{"compound": "gas-phase dissociative electron attachment e⁻ + ZnMe(OCH2CF3) → ZnMe + OCH2CF3⁻", "method": "B2GP-PLYP-D3(BJ)//ωB97X-D3(BJ)", "remark": "not checked against measurements", "thermochemical reaction threshold ΔE(0 K) [eV]": 1.54}
{"compound": "gas-phase ligand exchange between MoCl₄ and Zn(C₂H₅)₂ to form Mo(C₂H₅)Cl₃ and Zn(C₂H₅)Cl", "method": "transition-state theory with Eckart tunneling on ωB97M-V//ωB97X-D3(BJ)", "remark": "not checked against measurements; a lower saddle may exist; overstated, as the saddle lies below the reactants", "decadic logarithm of the fraction of reactive collisions in the infinite-pressure limit at 100 °C": -5.0, "decadic logarithm of the fraction of reactive collisions in the infinite-pressure limit at 200 °C": -5.2, "decadic logarithm of the fraction of reactive collisions in the infinite-pressure limit at 300 °C": -5.3, "decadic logarithm of the fraction of reactive collisions in the infinite-pressure limit at 400 °C": -5.4}
{"compound": "2H-molybdenum disulfide", "space_group": "P6₃/mmc", "system": "point defect Si_Mo", "method": "DD-RSH-CAM", "ZPL (h⁺ capture at q = -2) [eV]": 0.78, "relaxation energy E_rel (hole capture, initial charge -2) [eV]": 0.06, "PL peak position for radiative hole capture by the -2 charge state [eV]": 0.73, "emission linewidth at 300 K for hole capture by the -2 charge state [eV]": 0.13}
{"compound": "clean α-Al₂O₃(0001)", "system": "F atom (bonded to C; F-C 1.38 Å; one of 2 alike) of intact adsorbed hexafluorobutadiene, 0.73 nm⁻² coverage", "method": "r2SCAN ΔSCF on r2SCAN+rVV10 geometries", "remark": "its lab check passed, but had no case like this", "fluorine 1s ionisation energy referred to the adsorbate-free surface's vacuum level after calibration against a single measured line [eV]": 691.08}